Simulation summary

Sc2Cu3Ga (space group Fmmm) was studied in r2SCAN, where its Cu–Ga nearest-neighbor distance equals 2.43 Å, its first-neighbor distance r(Cu–Cu) equals 2.44 Å and its Sc–Cu nearest-neighbor distance equals 2.87 Å.

CaTiPd6 (space group P4/mmm) was studied in r2SCAN, where its formation energy equals -0.60 eV atom⁻¹.

Within r2SCAN, YZrO3 (space group C2) is found to have an average net Bader charge per Y atom of 2.13 e, an average net Bader charge per Zr atom of 2.16 e and an average net Bader charge per O atom of -1.43 e.

Zr3Ga3Al (space group C2/m) was studied in r2SCAN, where its volume-normalised absorption cross-section of a small spherical particle in water over 400–700 nm equals 14 μm²/μm³ and its volume-normalised absorption cross-section of a small spherical particle in water over 700–1350 nm equals 5.9 μm²/μm³.